When a Si dangling bond (backed by two Si and one Ge) with B in place of the Si near the interface of HfO2/SiO2 on Si0.75Ge0.25(001) strained to Si (0.5 Å into the Si0.75Ge0.25 from interface 1, the upper (001) face of Si0.75Ge0.25 against SiO2) is calculated with TASK (remark: one site in one model; the same calculation in HSE06 missed its lab check), the defect transition level (0/-1) above EV of Si0.75Ge0.25 is 0.57 eV.